near-interfacial silicon vacancy in a SiO2/Si0.75Ge0.25 heterostructure ((110) orientation, Si0.75Ge0.25 strained in plane to match silicon), distance into Si0.75Ge0.25 from interface 1: 2.9 Å, first coordination shell of 2 Ge and 2 Si by r²SCAN (remark: one site in one model; shallow levels aren't counted; includes a wider rearrangement of the stack; its rebonding leaves an atom further out short of a bond) -> equilibrium trap charge state with the Fermi level at Ev of Si0.75Ge0.25 0.00 e, stable charge state at the CBM of Si0.75Ge0.25 -2 e